CsLi2As (space group R-3m) / DFT-r2SCAN / me*: 0.26 mₑ
BiSbIn2O6 (space group Pmn21) / DFT-PBEsol / me*: 0.62 mₑ
In3AlAs3Sb (space group Pm) / DFT-HSE06 / me*: 0.04 mₑ
ScGa4AlAs6 (space group P3m1) / r2SCAN+rVV10+SOC (remark: doubtful) / me*: 0.98 mₑ